MS1 run on Ca4ZnTe4S [Immm] finished: theoretical bandgap energy = 1.08 eV
MACE-MPA-0 (machine-learned potential) run on TiIr [P4/mmm], +3.6% shear strain between [001] and [100] finished: energy difference ΔE with respect to the unstrained lattice = 3.718 meV atom⁻¹, shearing stress = 2.239 GPa
GGA-PBEsol run on Cu3Au-type PtCu3, +1.5% axial strain in the [110] direction (remark: doubtful) finished: mean magnitude of the group velocity on the Fermi surface = 5.137 10⁵ m/s
r2SCAN0 run on BaCuPTe4 [I-4] finished: theoretical direct gap E_g,dir = 2.389 eV
BEEF-vdW run on FeCo3 [Pmmn] finished: theoretical bandgap energy = 0.00 eV
MACE-MPA-0 (machine-learned potential) run on Hg2Zn5S5Se2 [R3m], (0001) biaxial strain, ε = +0.8% finished: energy difference ΔE with respect to the unstrained lattice = 1.017 meV atom⁻¹, average in-plane stress (tensile positive) = 0.874 GPa
PET-OMat-S (machine-learned potential) run on InGa2Y3N6 [Amm2] finished: volume per atom = 15.2 A^3/atom
AM05 run on SrReF6 [R-3m] finished: max. atomic spin moment m_s = 1.409 μ_B